{"compound": "ordered Hf0.6Ti0.4C", "space_group": "C2/m, no. 12", "system": "substitutional Ta impurity at the Ti site, 1 in 6", "method": "PET-OMAD-S (machine-learned potential)", "substitutional energy [eV]": -0.3}
{"compound": "copper(II) aluminate (CuAl2O4)", "space_group": "I4_1/amd, no. 141", "system": "substitutional Mn impurity at the Cu site, 1 in 4", "method": "DFT-PBEsol", "substitutional energy [eV]": -2.2}